When the (11-20) facet of Ti2Zr (space group P6/mmm) is calculated with r2SCAN, the surface energy is 1.9 J m⁻².
We ran r2SCAN on the (10-14) facet of C2HfTa (space group R-3m) and found that its surface energy is 1.8 J m⁻².
We ran r2SCAN+rVV10 on the (010) facet of Bi4STe5 (space group Cm) and found that its surface energy is 0.6 J m⁻².
When the (100) surface of PrRhIn4 (space group Cmcm) is calculated with r2SCAN+rVV10, the surface energy is 1.2 J m⁻².
When the (112) facet of AgLaTe2 (space group P2_1/c) is calculated with r2SCAN (remark: perhaps lowered by a distortion), the surface energy is 0.5 J m⁻².
We ran r2SCAN on the (215) facet of In5S12Tb3 (space group P2_1/m) (remark: perhaps lowered by a distortion) and found that its surface energy is 0.6 J m⁻².
When the (310) facet of spinel Fe2O4Zn is calculated with r2SCAN, the surface energy is 1.3 J m⁻².
When the (110) facet of Cu2S2Te (space group C2/m) is calculated with r2SCAN+rVV10, the surface energy is 0.2 J m⁻².
When the (312) facet of SiZr2 (space group I4/mcm) is calculated with r2SCAN+rVV10, the surface energy is 2.4 J m⁻².
We ran PBEsol on the (100) facet of OZn2Zr4 (space group C2/m) and found that its surface energy is 1.6 J m⁻².
When the (103) surface of TiTa2C3 (space group Immm) is calculated with r2SCAN, the surface energy is 1.8 J m⁻².
When the (110) surface of Fe4Pd5 (space group I4/mmm) is calculated with r2SCAN, the surface energy is 1.8 J m⁻².